DFT results

ωB97M-V/SMD//B3LYP-D4 with no outer waters gives the aqueous conversion of [BaF(OH)(H2O)4] (roughly pentagonal pyramidal, singlet) to [BaF(OH)(H2O)3] (trigonal bipyramidal, singlet) (equation balanced using liquid H2O) (remark: not checked against measurements) a standard Gibbs energy change at 25 °C of 4.1 kJ mol⁻¹.
rev-vdW-DF2//r2SCAN+rVV10 predicts that the etch step *SH + *SH → *S + H2S(g) (H2S forming from SH and a neighbouring SH; once the site has reacted with 2 HBr) on bare zinc-blende ZnS(110) (1.22 nm² surface cell) (remark: not checked against measurements; the initial surface may have a lower form) has an activation barrier of 1.04 eV and an energy barrier of the back reaction from the adsorbed products of 1.00 eV.
r2SCAN ΔSCF predicts that the aluminum–aluminum complex (Al$_{\mathrm{C}}$–Al$_{\mathrm{C}}$) in cubic diamond (carbon) (charge 0, atom: Al with 6 C at 1.84 to 2.33 Å and 1 Al at 2.21 Å, part of the defect) (remark: such values missed their lab check, which had only other elements; one k-point can split like atoms by about 0.3 eV) has an Al 2p core-level binding energy shift relative to substitutional Al on the C site in charge state -1 of 2.14 eV, an initial-state contribution to the Al 2p core-level shift relative to substitutional Al on the C site in charge state -1 of 2.20 eV and a final-state contribution to the Al 2p core-level shift relative to Al on the C site in charge state -1 of -0.06 eV.
LAK on r2SCAN geometries gives an O atom (bonded to 1 In and 2 Ga; 2.89 Å from the defect) at interstitial H (charge -1; as a hydroxyl; nearest metals Ga at 2.5 Å, In at 2.6 Å, Ga at 2.8 Å, In at 2.9 Å and Ga at 2.9 Å) in amorphous indium gallium oxide with an atomic In:Ga ratio of 1:2 (remark: such values missed their lab check; a learned potential made the glass; metals trap two of the electrons, and in HSE06 such forms are almost never as stable as charge +1; includes a lasting rearrangement of the glass) a C_Q(¹⁷O) of 4.97 MHz.
r2SCAN+rVV10 gives the reaction O-H* + Cu(hfac)(vtms) → O-Cu(vtms)* + Hhfac (first ligand exchange; vtms = vinyltrimethylsilane) on hydroxylated m-HfO$_{2}$($\bar{1}$11) (2.3 terminal OH nm⁻², 2.3 bridging OH nm⁻²) (1.31 nm² surface cell) (remark: this method missed its lab check on barriers; a higher saddle may lie on the way; a lower path may exist) an apparent activation energy (TS relative to the separated reactants) of -0.17 eV and a reverse barrier height with respect to the products in their adsorbed state of 0.01 eV.
LAK on r2SCAN geometries predicts that an O atom (bonded to 4 In; 3.03 Å from the defect) at interstitial H (charge -1; as a hydroxyl; nearest metals In at 2.5 Å, In at 2.7 Å, In at 2.8 Å, In at 2.9 Å and In at 2.9 Å) in In$_{2}$O$_{3}$ (amorphous) (remark: such values missed their lab check; a learned potential made the glass; it may ionize in a larger cell; metals trap two of the electrons, and in HSE06 such forms are almost never as stable as charge +1; includes a lasting rearrangement of the glass) has a C_Q(¹⁷O) of 1.23 MHz.
RPBE//rev-vdW-DF2 predicts that chd adsorbed on Ru(0001) precovered with 1.9 (MeCp) per nm² (1.59 nm² cell, chd: 1,3-cyclohexadiene) (remark: the same calculation in rev-vdW-DF2 missed its lab check on clean surfaces; the clean surface's cell may differ in width) has a ΔE$_{ads}$ relative to the clean surface (positive = weaker adsorption) of 0.68 eV.
rev-vdW-DF2 predicts that solid Dy(C9H19O4Si2)3(py) (C9H19O4Si2 has SMILES C[Si](C)(C)OC(=O)C=C([O-])O[Si](C)(C)C) (molecular crystal, space group C2/c, 4 formula units per primitive cell) (remark: the crystal wasn't fully relaxed) has a calculated density of 1.355 g cm⁻³ and a unit-cell length along the unique axis of 21.325 Å.